Computed values

Task: estimate the AM05 result for cubic TiIr2Ge (space group #225) (remark: doubtful: it includes the strain energy of another functional's geometry).
Answer: formation energy -0.40 eV/atom

Task: estimate the DFT (PBEsol) result for orthorhombic Hf3Nb3Pt2 (space group #25).
Answer: formation energy -0.52 eV/atom

Task: estimate the DFT (PBEsol) result for triclinic CsS3 (space group #2).
Answer: formation energy -0.60 eV/atom

Task: estimate the r2SCAN meta-GGA result for tetragonal Y4Au3Zn (space group #123).
Answer: formation energy -0.81 eV/atom